Simulation summary

| Formula | System | Method | Remark | Result |
|---|---|---|---|---|
| isolated F⁰–Hg⁰ atom pair | classical trajectories on the repulsive branch of the lowest potential curve found, Hg impinging on stationary F, laboratory impact energy | scalar-relativistic r2SCAN | not checked against measurements | nuclear stopping cross-section S<sub>n</sub>(E) at E = 1156 eV 615 eV Å²; nuclear stopping cross-section S<sub>n</sub>(E) at E = 3468 eV 1120 eV Å²; nuclear stopping cross-section S<sub>n</sub>(E) at E = 11558 eV 1940 eV Å²; nuclear stopping cross-section S<sub>n</sub>(E) at E = 34675 eV 2850 eV Å² |
| isolated Se⁰–Mo⁰ atom pair | classical trajectories on the repulsive branch of the lowest potential curve found, Mo impinging on stationary Se, laboratory impact energy | scalar-relativistic r2SCAN | not checked against measurements | nuclear stopping cross-section S<sub>n</sub>(E) at E = 222 eV 505 eV Å²; nuclear stopping cross-section S<sub>n</sub>(E) at E = 665 eV 948 eV Å²; nuclear stopping cross-section S<sub>n</sub>(E) at E = 2215 eV 1680 eV Å²; nuclear stopping cross-section S<sub>n</sub>(E) at E = 6645 eV 2680 eV Å² |
| isolated Be⁰–Mn⁰ atom pair | classical trajectories on the repulsive branch of the lowest potential curve found, Mn impinging on stationary Be, laboratory impact energy | scalar-relativistic r2SCAN | not checked against measurements | nuclear stopping cross-section S<sub>n</sub>(E) at E = 710 eV 287 eV Å²; nuclear stopping cross-section S<sub>n</sub>(E) at E = 2129 eV 458 eV Å²; nuclear stopping cross-section S<sub>n</sub>(E) at E = 7096 eV 629 eV Å²; nuclear stopping cross-section S<sub>n</sub>(E) at E = 21288 eV 737 eV Å² |
| isolated Ne⁰–Mn⁰ atom pair | classical trajectories on the repulsive branch of the lowest potential curve found, Mn impinging on stationary Ne, laboratory impact energy | scalar-relativistic r2SCAN | not checked against measurements | nuclear stopping cross-section S<sub>n</sub>(E) at E = 372 eV 377 eV Å²; nuclear stopping cross-section S<sub>n</sub>(E) at E = 1117 eV 604 eV Å²; nuclear stopping cross-section S<sub>n</sub>(E) at E = 3722 eV 960 eV Å²; nuclear stopping cross-section S<sub>n</sub>(E) at E = 11167 eV 1300 eV Å² |
| isolated Br⁰–Ir⁰ atom pair | classical trajectories on the repulsive branch of the lowest potential curve found, Ir impinging on stationary Br, laboratory impact energy | scalar-relativistic r2SCAN | not checked against measurements | nuclear stopping cross-section S<sub>n</sub>(E) at E = 341 eV 679 eV Å²; nuclear stopping cross-section S<sub>n</sub>(E) at E = 1022 eV 1350 eV Å²; nuclear stopping cross-section S<sub>n</sub>(E) at E = 3406 eV 2570 eV Å²; nuclear stopping cross-section S<sub>n</sub>(E) at E = 10217 eV 4260 eV Å² |
| isolated Nb⁰–Sb⁰ atom pair | classical trajectories on the repulsive branch of the lowest potential curve found, Sb impinging on stationary Nb, laboratory impact energy | scalar-relativistic r2SCAN | not checked against measurements | nuclear stopping cross-section S<sub>n</sub>(E) at E = 231 eV 621 eV Å²; nuclear stopping cross-section S<sub>n</sub>(E) at E = 693 eV 1160 eV Å²; nuclear stopping cross-section S<sub>n</sub>(E) at E = 2311 eV 2130 eV Å²; nuclear stopping cross-section S<sub>n</sub>(E) at E = 6932 eV 3460 eV Å² |
| isolated Se⁰–W⁰ atom pair | classical trajectories on the repulsive branch of the lowest potential curve found, Se impinging on stationary W, laboratory impact energy | scalar-relativistic r2SCAN | not checked against measurements | nuclear stopping cross-section S<sub>n</sub>(E) at E = 143 eV 288 eV Å²; nuclear stopping cross-section S<sub>n</sub>(E) at E = 429 eV 553 eV Å²; nuclear stopping cross-section S<sub>n</sub>(E) at E = 1430 eV 1040 eV Å²; nuclear stopping cross-section S<sub>n</sub>(E) at E = 4289 eV 1740 eV Å² |
| isolated Ge⁰–Ir⁰ atom pair | classical trajectories on the repulsive branch of the lowest potential curve found, Ge impinging on stationary Ir, laboratory impact energy | scalar-relativistic r2SCAN | not checked against measurements | nuclear stopping cross-section S<sub>n</sub>(E) at E = 138 eV 251 eV Å²; nuclear stopping cross-section S<sub>n</sub>(E) at E = 413 eV 495 eV Å²; nuclear stopping cross-section S<sub>n</sub>(E) at E = 1378 eV 937 eV Å²; nuclear stopping cross-section S<sub>n</sub>(E) at E = 4134 eV 1580 eV Å² |
| isolated Na⁰–V⁰ atom pair | classical trajectories on the repulsive branch of the lowest potential curve found, Na impinging on stationary V, laboratory impact energy | scalar-relativistic r2SCAN | not checked against measurements | nuclear stopping cross-section S<sub>n</sub>(E) at E = 145 eV 177 eV Å²; nuclear stopping cross-section S<sub>n</sub>(E) at E = 435 eV 279 eV Å²; nuclear stopping cross-section S<sub>n</sub>(E) at E = 1451 eV 429 eV Å²; nuclear stopping cross-section S<sub>n</sub>(E) at E = 4354 eV 571 eV Å² |
| isolated I⁰–Ba⁰ atom pair | classical trajectories on the repulsive branch of the lowest potential curve found, I impinging on stationary Ba, laboratory impact energy | scalar-relativistic r2SCAN | not checked against measurements | nuclear stopping cross-section S<sub>n</sub>(E) at E = 192 eV 651 eV Å²; nuclear stopping cross-section S<sub>n</sub>(E) at E = 577 eV 1180 eV Å²; nuclear stopping cross-section S<sub>n</sub>(E) at E = 1924 eV 2110 eV Å²; nuclear stopping cross-section S<sub>n</sub>(E) at E = 5772 eV 3320 eV Å² |
| an isolated pair of neutral Zr and La atoms | lowest electronic state found, classical scattering by the repulsive part of the potential, La striking Zr at rest, by laboratory energy | scalar-relativistic r2SCAN | not checked against measurements | nuclear stopping cross-section S<sub>n</sub>(E) at E = 252 eV 665 eV Å²; nuclear stopping cross-section S<sub>n</sub>(E) at E = 757 eV 1270 eV Å²; nuclear stopping cross-section S<sub>n</sub>(E) at E = 2523 eV 2320 eV Å²; nuclear stopping cross-section S<sub>n</sub>(E) at E = 7568 eV 3750 eV Å² |
| isolated Co⁰–I⁰ atom pair | classical trajectories on the repulsive branch of the lowest potential curve found, Co impinging on stationary I, laboratory impact energy | scalar-relativistic r2SCAN | not checked against measurements | nuclear stopping cross-section S<sub>n</sub>(E) at E = 146 eV 277 eV Å²; nuclear stopping cross-section S<sub>n</sub>(E) at E = 439 eV 530 eV Å²; nuclear stopping cross-section S<sub>n</sub>(E) at E = 1464 eV 964 eV Å²; nuclear stopping cross-section S<sub>n</sub>(E) at E = 4393 eV 1530 eV Å² |